Within GGA-PBEsol, monoclinic AgLiCO3 [P2_1, #4] is found to have a calculated band gap of 1.84 eV.

Within GGA-PBE, the (010) facet of monoclinic HgPd2Pt [C2/m, #12] (slab thickness = 4.4 Å) is found to have a calculated band gap of 0.00 eV.

Within WC, rhombohedral CdPbSeTe [R3m, #160] (remark: doubtful: the gap is so narrow that the bands may be crossed or inverted) is found to have a calculated band gap of 0.07 eV.

Within HSE06@PBE, the (010) facet of monoclinic AlGa3P3As [Cm, #8] (slab thickness = 5.9 Å) is found to have a calculated band gap of 1.11 eV.